compound  space group  case  functional  remark  radial distance r from the vacancy site to each of the 4 nearest P atoms [Å]
InP  -  vacancy on the In sublattice, net charge -3 e  HSE  from a small supercell, whose images affect the defect strongly; a lower structure may have been missed; this charge state may not be the stable one  2.29
zinc-blende AlP  F-43m  vacancy on Al's site, charge -3  HSE  a lower structure may have been missed; this charge state may not be the stable one  2.23
zinc-blende BP  F-43m  vacancy on B's site, charge -3  GGA-PBEsol  from a small supercell, whose images affect the defect strongly; a lower structure may have been missed; this charge state may not be the stable one  1.86